Computed values

Formula & Space group & Functional & Result \\
\hline
NbVSe4 & C2/m & rVV10 & density 5.723 g/cm^3; mean nearest-neighbor separation 2.569 angstrom; lattice constant a 26.48 angstrom; lattice constant b 3.459 angstrom; c lattice constant 5.978 angstrom; conventional unit cell angle β 103.0 ° \\
Ni4 Pd1 Sn1 & P-1 & DFT (r2SCAN) & density 10.04 g/cm^3; mean nearest-neighbor separation 2.552 angstrom; average nearest-neighbor distance around Pd (CN = 12) 2.614 angstrom \\
Ag3 Cu1 Fr3 Rb1 & Fmmm & DFT (r2SCAN) & density 5.519 g/cm^3; mean nearest-neighbor separation 3.763 angstrom; lattice constant a 8.821 angstrom; lattice constant b 12.48 angstrom; c lattice constant 24.97 angstrom; average nearest-neighbor distance around Ag (CN = 8) 3.824 angstrom \\
Cu1 Ni3 Pd1 & Cmcm & DFT-PBEsol & density 10.03 g/cm^3; mean nearest-neighbor separation 2.488 angstrom; lattice constant a 3.566 angstrom; lattice constant b 17.80 angstrom; c lattice constant 3.611 angstrom; average nearest-neighbor distance around Pd (CN = 12) 2.566 angstrom \\
Al2 As4 In3 Sb1 & Cm & DFT (r2SCAN) & density 5.000 g/cm^3; mean nearest-neighbor separation 2.540 angstrom; lattice constant a 14.14 angstrom; lattice constant b 4.250 angstrom; c lattice constant 10.42 angstrom; conventional unit cell angle β 119.6 ° \\
Al8 As1 N2 P4 Sb1 & Fmm2 & DFT (r2SCAN) & density 3.174 g/cm^3; mean nearest-neighbor separation 2.248 angstrom; lattice constant a 7.528 angstrom; lattice constant b 7.558 angstrom; c lattice constant 20.76 angstrom; average nearest-neighbor distance around Sb (CN = 4) 2.544 angstrom \\
Mn5FeC2 & Pmn21 & DFT-PBEsol & density 8.368 g/cm^3; mean nearest-neighbor separation 1.953 angstrom; lattice constant a 6.550 angstrom; lattice constant b 4.898 angstrom; c lattice constant 4.386 angstrom; average nearest-neighbor distance around Mn (CN = 2) 1.972 angstrom \\
B3 Br1 Cl2 O9 Sn6 & R3 & hybrid DFT (HSE06) & density 4.345 g/cm^3; mean nearest-neighbor separation 1.883 angstrom; lattice constant a 8.424 angstrom; c lattice constant 19.39 angstrom; average nearest-neighbor distance around Br (CN = 14) 3.418 angstrom; average nearest-neighbor distance around Cl (CN = 14) 3.406 angstrom \\